Calculated properties

| Crystal | Symmetry | Case | Method | Remark | Result |
|---|---|---|---|---|---|
| an isolated pair of neutral K and Nb atoms | - | lowest electronic state found, relative to the separate atoms | scalar-relativistic PBE0 | not checked against measurements | interaction energy ΔE_int at 1.2 Å 57.18 eV; interaction energy ΔE_int at 1.3 Å 38.58 eV; interaction energy ΔE_int at 1.4 Å 26.13 eV; interaction energy ΔE_int at 1.5 Å 17.63 eV; interaction energy ΔE_int at 1.6 Å 11.83 eV; interaction energy ΔE_int at 1.8 Å 5.270 eV |
| SiH2F adsorbed on the Co/Si-terminated CoSi(100) surface | - | - | rev-vdW-DF2 | - | nearest-neighbour Si_ads–Co_surf distance 2.25 Å; shortest bond from adsorbate Si to surface Si 2.77 Å; nearest-neighbour H_ads–Co_surf distance 1.57 Å; F–Si bond length in the adsorbate 1.63 Å; r_max(Si–H), adsorbate-internal bonds 1.76 Å |
| gas-phase reaction Si(NHiPr)(NMe2)3 → Si(NH2)(NMe2)3 + propene | - | - | transition-state theory on CCSD(T)//PBE0-D3(BJ) | not checked against measurements | lg(k∞/s⁻¹) at T = 200 °C -19.3; lg(k∞/s⁻¹) at T = 300 °C -13.6; lg(k∞/s⁻¹) at T = 400 °C -9.6 |
| yttrium-doped wurtzite GaN (8.33% of cation sites) | - | (0001) film biaxially strained by -1%, one Ga44Y4N48 SQS, P reversal in 48 f.u., lowest path found, path unconstrained | GGA-PBEsol | not checked against measurements | barrier height for polarization switching 98.3 meV per formula unit |
| amorphous SiO2 with one OH group to six Si (modelled as Si36O75H6) | - | reaction Si-O + H2 → Si-H + H-O of one molecule with one Si-O bond, at one 1.61 Å bond picked as typical, with the attacked Si bonded to 4 O, and the leaving O to 2 Si at an angle of 134° to the bond | transition-state theory on r2SCAN+rVV10 | not checked against measurements; the glass is a bond-switching model; may be several orders of magnitude too high; no tunnelling or back reaction | log10(k/s⁻¹) at 25 °C, with the molecule already next to the bond -36.5; log10 of the reaction rate per bond in s⁻¹ at 25 °C, in equilibrium with the gas at 1 bar -39.6 |
| a-InGaZnO (In:Ga:Zn = 3:1:1) | - | O atom (bonded to 4 In; 3.50 Å from the defect) at interstitial H (charge +1; as a hydroxyl; nearest metals In at 2.5 Å, Ga at 2.6 Å, In at 2.7 Å, In at 2.7 Å and In at 2.8 Å) | r²SCAN | such values missed their lab check; a learned potential made the glass | ¹⁷O NMR quadrupolar coupling parameter C_Q 2.38 MHz; quadrupolar asymmetry parameter ηQ 0.78 |
| monoclinic ZrO2 | P21/c | interstitial O next to interstitial O, charge +2, C1 symmetry | HSE06 at r2SCAN's lattice | - | mean distance from O to 2 O neighbours (for the defect's O with the shorter distance to its nearest O) 1.426 Å; bond length O-O (the 2nd shortest at the defect) 1.452 Å |
| clean AlN(10-10) slab | - | surface N atom (bonded to 2 Al, and to Mo of the adsorbate; 0.2 Å above the adsorbate-free surface's top heavy atom) beside reacted MoO2Cl2 (split into ClMoO2 (on Al and N) and Cl (on Al)), 1.08 nm⁻² coverage | r2SCAN ΔSCF on r2SCAN+rVV10 geometries | its lab check passed, but had no case like this; other products may be lower | N 1s binding energy (referenced to the vacuum level of the adsorbate-free surface, calibrated to one measured line) 401.43 eV; nitrogen 1s core-electron binding energy shift (ΔCEBE) from the same level in the substrate 0.33 eV; N 1s initial-state shift vs. the substrate line 0.70 eV; relaxation contribution to the N 1s chemical shift with respect to the substrate peak -0.37 eV |
| bixbyite indium sesquioxide | - | Y substitutional on In (Y_In), charge +1, spin 1/2, on the In site with 6 O at a mean 2.19 Å, about C2 symmetry, nucleus: O with 4 In at 2.11 to 2.25 Å, 2.9 Å from the atom with the most spin, mean of 2 alike | HSE | - | a_iso(¹⁷O) -0.01 MHz; anisotropic ¹⁷O hyperfine coupling constant b (A∥ = a + 2b) -4.94 MHz; ¹⁷O NQCC -1.92 MHz; electric field gradient asymmetry parameter 0.32; spin density integrated over the atom's Voronoi cell 0.026 electrons; Np↑ − Np↓ in the atom's PAW sphere 0.025 electrons |
| polar Pca2₁ ZrO2 with anion-site N at 3.12% and charge-compensating O vacancies at 1.56% of the O sites | - | mechanically free Zr32O61N2 cell, single-domain switching, spacer layers turning polar and polar layers nonpolar | HSE06 on r2SCAN+rVV10 geometries | - | calculated bandgap energy (at the transition state) 4.38 eV |
| InGaZnO4 in a low-density amorphous state at 5.53 g/cm³ | - | O atom (bonded to 2 In and 2 Zn at 1.92 to 2.30 Å), no defects, quench #8 | LAK on r2SCAN geometries | such values missed their lab check; a learned potential made the glass | ¹⁷O NMR quadrupolar coupling parameter C_Q 2.25 MHz |
| gas-phase dissociation TaF5(thf) → TaF5 + THF | - | thf: tetrahydrofuran | r2SCAN-D4//ωB97X-D3(BJ) | not checked against measurements | bond cleavage energy at 0 K 1.26 eV |
| bare NiAl(110) | - | surface Ni atom (bonded to 6 Al and 4 Ni, and to Sn of the adsorbate; 0.2 Å below the adsorbate-free surface's top heavy atom) beside intact adsorbed SnCl4, coverage 1.08 per nm² | PBEsol ΔSCF on r2SCAN+rVV10 geometries | its lab check passed, but had no case like this; partly dissociated, with a bond stretched by over 18%; at best metastable, as a reacted form is lower | Ni 2p3/2 core-electron binding energy (CEBE) from EF on a scale anchored to one measured line 852.99 eV; nickel 2p3/2 core-electron binding energy shift (ΔCEBE) from the same level in the substrate 0.12 eV |
| Ti(NH2) adsorbed on the N/Ti-terminated TiN(100) surface | - | - | r2SCAN+rVV10//rev-vdW-DF2 | the same calculation in rev-vdW-DF2 missed its lab check | formation energy E_f with respect to solid titanium and gaseous NH3 and H2 0.24 eV |
| elemental silicon | - | defect pair of Cr in an interstitial position and a substitutional Al dopant (Cr_i–Al_Si), S = 5/2 center, net charge 0, symmetry ~C3v | DD-PBE0 on HSE06 geometries | - | integrated spin density summed over all Al sites 0.09 electrons; integrated spin density summed over all Cr sites 3.69 electrons; integrated spin density summed over all Si sites 1.22 electrons |
| Pca2₁ ZrO2 with 6.25% Y on cation sites, compensated by vacancies on 1.56% of O sites | - | in-plane lattice fixed to the polar phase's (001) plane at -3% biaxial strain, most stable orientation of this phase, one Zr30Y2O63 special quasirandom structure | HSE06 on r2SCAN+rVV10 geometries | not checked against measurements | ΔE_HOMO relative to the polar Pca2_1 film, aligned at the anions -0.16 eV; ΔE_CBM vs polar Pca21 film (anion alignment) -0.11 eV |
| aqueous conversion of [YCl2(OH)(H2O)4] (pentagonal bipyramidal, singlet) to [YCl2(OH)(H2O)3] (octahedral, singlet) | - | stoichiometry completed with H₂O(l) | PBE0-D3(BJ)/SMD//B3LYP-D4 with no outer waters | not checked against measurements | standard ΔG at 25 °C -6.0 kJ/mol |
| MoF6 adsorbate on the clean (0001) surface of titanium | - | coverage 0.84 per nm², reacted: split into MoF2 (on Ti) and 4 × F (on Ti), 4 Mo-F bonds opened | vdW-DF2 | the same calculation in r2SCAN+rVV10 missed its lab check; other products may be lower | reactive chemisorption energy, gas-phase reference (negative = exothermic) -12.52 eV |
| amorphous HfO2 film surface with an areal OH density of 6.7/nm² | - | reaction O-H* + Hf(MeCp)2Me2 → O-Hf(MeCp)2Me* + CH4 (Hf(MeCp)2Me2 = dimethylbis(methylcyclopentadienyl)hafnium) at a full inhibitor layer of acetic acid (bound by AcOH + OH* → C2H3O2* + H2O; 6.7 per nm²), less one molecule per cell,, in-plane cell area 1.19 nm², pressure of the gas 10 Pa | transition-state theory on HSE06-D3(BJ)//r2SCAN+rVV10 | not checked against measurements; a surface atom is drawn up, over an unknown barrier; an unconfirmed saddle; one patch of a glass that a learned potential made; with estimated vibrations | base-10 logarithm of the per-site net rate in s⁻¹ at 150 °C, assuming no competing reactions -11.4; base-10 logarithm of the per-site net rate in s⁻¹ at 250 °C, assuming no competing reactions -9.7; base-10 logarithm of the per-site net rate in s⁻¹ at 350 °C, assuming no competing reactions -8.4 |
| α-cristobalite SiO2(101) with 4.9 single silanols per nm² | - | C atom (in C4H12NSi; bonded to 3 H and C; one of 2 alike) of the adsorbed product of the step O-H* + SiH2(NEt2)2 → O-SiH2(NEt2)* + HNEt2, coverage 0.61 per nm² | r2SCAN on r2SCAN+rVV10 geometries | the product may have lower forms | Bader charge on C in the ground state 0.01 e; C Bader charge (core-hole state, incl. hole charge) -1.10 e; adsorbate Bader electron gain in the core-hole state (overstates charge transfer) 0.06; spread of initial-state C 1s binding-energy shifts over like sites (maximum minus minimum) 0.26 eV |
| amorphous In-Ga-Zn oxide (In:Ga:Zn = 3:1:2) | - | O atom (bonded to 1 In, 1 Ga and 2 Zn; 3.82 Å from the defect) at interstitial H (charge +1; as a hydroxyl; nearest metals In at 2.5 Å, Zn at 2.5 Å, Zn at 2.5 Å, Ga at 2.7 Å and Ga at 3.0 Å) | LAK on r2SCAN geometries | such values missed their lab check; a learned potential made the glass | ¹⁷O NMR quadrupolar coupling parameter C_Q 2.79 MHz |
| SiIOH(ads) on Mo3Si(110) with Si termination | - | - | r2SCAN+rVV10//rev-vdW-DF2 | the same calculation in rev-vdW-DF2 missed its lab check | E_f (vs. H2O(g), SiH4(g), HI(g), H2(g)) -2.73 eV |
| the reaction SiBrI3* → SiBrI2* + I* on Si-terminated TiSi(210) (axes b < c < a) | - | - | optB88-vdW//rev-vdW-DF2 | the same calculation in rev-vdW-DF2 missed its lab check; it probably has a faster way to split; further bonds break past the saddle | transition-state energy referenced to the vapor-phase reactant -2.37 eV |
| an extra H atom in amorphous Cu50Zr50 | - | in one cell, at the highest saddle of the easiest endless path, with nearby atoms Zr 1.91, Zr 1.92, Zr 1.92 Å away | r²SCAN | a learned potential made the glass | AIM charge of H -0.78 e; approximate partial volume of H 3.3 Å3; change in the cell's magnetic moment on adding H -0.08 μB; maximum host-atom displacement (Zr atom) 0.12 Å |